| Crystal | System | Functional | Remark | Result |
|---|---|---|---|---|
| sinoite (disilicon dinitride oxide) | O on the N site, charge -1, atom: O with 2 Si at 1.59 to 1.70 Å, part of the defect | HSE06 ΔSCF on r²SCAN geometries | such values missed their lab check | core-level O 1s binding-energy shift (relative to the perfect crystal) -1.86 eV |
| SiO₂/Si(001) | Si atom (bonded to 4 O at 1.61 to 1.63 Å; 3.0 Å from the defect's centre; 5.3 Å into the amorphous SiO2 from the interface) at a Si dangling bond (backed by three O) (charge 0; spin moment 1 μB; 3.1 Å into the amorphous SiO2 from the interface) in a stack | HSE06 ΔSCF | atoms' shifts narrowly missed their lab check; one small model of the interface; the mean of any spin-split line; the frozen core made Si's shifts 12% too large in test molecules | core-level Si 2p binding-energy shift (relative to the same atom without the defect) -0.04 eV |